## HfCdGa₂ (space group P4/mmm, No. 123)
DFT (PBEsol) results
frequency of the lowest Γ-point optical mode (negative values denote imaginary frequencies): 100.4 1/cm

## BaAu₂SiSe₄ (space group I222, No. 23)
MACE-MPA-0 (machine-learned potential) results
bulk modulus K: 17 GPa

## Hf3Nb3Pt2 (space group Pmm2)
PET-OMat-S (machine-learned potential) results
bulk modulus K: 168 GPa

## CsTlF₂ (space group Amm2, No. 38)
DFT (LDA) results
E_f: -2.25 eV/atom

## Sr₂TaNO₃ (space group Immm, No. 71)
N12 results
computed direct band gap: 0.725 eV

## Mg4SeSTe2 (space group P1)
PET-MAD-S 1.6 (machine-learned potential) results
polycrystalline shear wave velocity: 2.200 km/s
Θ_D (elastic): 239.8 K

## CoPtPdSi₃ (space group P4mm, No. 99), under 10 GPa pressure
DFT (r2SCAN) results
volume per atom: 12.3 Å3/atom

## Ta₅Cr₄Mo (space group P4/mmm, No. 123)
hybrid DFT (HSE06) results
density of states within about 0.2 eV of the Fermi energy: 0.772 states/eV per atom

## Pb3CdSSe3 (space group P4mm)
WC results
volume per atom: 26.8 Å3/atom

## rhombohedral BiAlO₃ (space group R3c, No. 161), under uniaxial strain of +2.4% in the [112̄0] direction
DFT (PBEsol) results
computed energy band gap: 2.58 eV

## H₄MnO₂Cl₂ (space group C2/m, No. 12), under uniaxial strain of -1.5% in the [001] direction
mBJ results
remark: not the ground state
computed energy band gap: 3.64 eV

## FeSiAl (space group I4mm)
DFT (r2SCAN) results
magnetization M: 0.33 μ_B/atom

## TaCo₃Al₂ (space group P4/mmm, No. 123)
DFT (r2SCAN) results
volume per atom: 12.1 Å3/atom

## Mg₈Pt₄Pd₂ZnIn (space group P2/m, No. 10)
HSE12s results
density of states within about 0.4 eV of the Fermi energy: 0.272 states/eV per atom

## Fe2PdMn6 (space group C2/m)
DFT (PBEsol) results
remark: not the ground state; doubtful
volume per atom: 11.0 Å3/atom

## fcc argon
GLLB-SC results
remark: doubtful: the result may owe much to the strain of another method's geometry
orientationally averaged effective hole mass (harmonic average): 3.506 m_0